Calculated properties

1. TiTaO4 (#7): r2SCAN+U Js 0.17 T
2. Au5Ge2Sb2 (C2/m): r2SCAN Bader partial charge averaged over Au sites -0.41 e, Bader partial charge averaged over Ge sites 0.56 e, Bader partial charge averaged over Sb sites 0.46 e
3. OsBeSi (#107): HSE06 computed band gap 1.17 eV
4. CaHg2Cl6 (#2): r2SCAN+rVV10 electron effective mass parallel to the layers 0.59 mₑ, electron DOS mass mde 0.60 mₑ, effective density of states for electrons at T = 300 K 1.2e+19 cm⁻³, energy separation between the two lowest conduction bands 0.50 eV, mh 1.7 mₑ, intralayer hole effective mass 1.3 mₑ
5. Cu3PO4 (#215): HSE06 computed band gap 1.16 eV
6. Mg15ZnO16 (#123): r2SCAN valence-band separation Ev1 − Ev2 0.14 eV
7. MoPt12Cu3 (#123): r2SCAN Mo-projected spin moment magnitude from a calculation with spin-orbit coupling 0.30 μB, total spin mag. moment incl. SO coupling 0.37 μB per formula unit
8. SnSb11 (#156): r2SCAN+rVV10 shear modulus 22.3 GPa, Young's modulus E 56.1 GPa, Poisson's ratio ν 0.26, D_calc 6.63 g/cc, bulk modulus B 34.4 GPa, universal elastic anisotropy index 1.3
9. Y3MgC (#221): r2SCAN cell volume per atom 24.9 Å³ per atom
10. PuAl4 (#74): r2SCAN cell volume per atom 18.8 Å³ per atom
11. Pt7InB2 (#21): r2SCAN plasma frequency 4.08 eV, vF,rms 4.79 ×10⁵ m/s, interconnect figure of merit ρλ 15.3 ×10⁻¹⁶ Ω m², minimum plasma energy ħω_p 2.90 eV, highest plasma frequency ωp in any direction 4.65 eV, ρλ product along the best axis 12.3 ×10⁻¹⁶ Ω m²
12. Li2MnI5 (#8): r2SCAN+U+rVV10 electron DOS mass mde 2.6 mₑ, effective density of states for electrons at T = 300 K 1.1e+20 cm⁻³, energy of the next same-spin conduction band above the lowest conduction band 2.88 eV, mh 1.1 mₑ, mdh* 1.1 mₑ, valence-band effective DOS at 300 K 3e+19 cm⁻³
13. MgRh2CuB (#123): r2SCAN Rh 4d contribution to N(EF) in states per eV per Rh atom 0.11, Cu 3d contribution to N(EF) in states per eV per Cu atom 0.041, B 2p contribution to N(EF) in states per eV per B atom 0.097
14. Y4Te3S4 (#12): r2SCAN+rVV10 elastic stiffness C44 27.2 GPa, elastic stiffness C55 33.3 GPa, elastic stiffness C66 25.8 GPa, elastic stiffness C15 -3.8 GPa, elastic stiffness C25 0.4 GPa, elastic stiffness C35 -3.0 GPa
15. SrIrPdAl5 (Imm2): r2SCAN shear modulus 44.9 GPa, Young's modulus E 113 GPa, Poisson's ratio ν 0.26, D_calc 5.72 g/cc, bulk modulus B 78.7 GPa, universal elastic anisotropy index 0.24
16. Na5CoF8 (#65): r2SCAN+U electron effective mass along the a axis 29 mₑ, electron m* (∥ b) 40 mₑ
17. CsCm2Ti2NbO10 (#8): r2SCAN b-axis hole effective mass 2.7 mₑ, a-axis hole mass mh,a 2.7 mₑ
18. Rb2InP (#38): r2SCAN+rVV10 minimum In–P interatomic distance 2.60 angstrom, minimum Rb–P interatomic distance 3.54 angstrom
19. Ti11Ni4Ga9 (#65): r2SCAN Ni magnetic moment 0.04 μB
20. NaLiMoO4 (#63): r2SCAN average electron effective mass 8.10 mₑ
21. CsSb2 (#12): r2SCAN with spin–orbit coupling valence-band spin splitting Δv 0.00 meV, linear-in-k valence-band spin-splitting parameter 0.00 eV Å, spin-orbit-induced spin splitting in the conduction band 0.00 meV, spin-splitting coefficient αCB 0.00 eV Å
22. Mg2SnGeN4 (#31): r2SCAN hydrostatic pressure coefficient of the energy gap 39.9 meV/GPa, computed volumetric deformation potential of the energy gap -5.90 eV, computed change in the smallest direct energy gap per unit volumetric strain -5.90 eV, bulk modulus B 148 GPa
23. CsPd(SO4)2 (P-1): r2SCAN Bader partial charge averaged over Cs sites 0.93 e, Bader partial charge averaged over Pd sites 1.26 e, Bader partial charge averaged over S sites 4.03 e, Bader partial charge averaged over O sites -1.28 e
24. Gd3O4Br (#63): r2SCAN electron DOS mass mde 0.71 mₑ, effective density of states for electrons at T = 300 K 1.5e+19 cm⁻³, energy of the next same-spin conduction band above the lowest conduction band 0.20 eV, mh 3.5 mₑ, mdh* 3.5 mₑ, valence-band effective DOS at 300 K 1.6e+20 cm⁻³